Calculated properties

| Compound | Space group | System | Theory | ΔH_sol(Os on Ti site) [eV] | Enthalpy of solution of Os substituting for Ti at the solubility limit [eV] | Relaxation volume of Os on the Ti site [Å3] |
|---|---|---|---|---|---|---|
| Ti2GeSi3 | C222_1 | dilute Os solute | r²SCAN | -0.42 | 0.92 | -5.9 |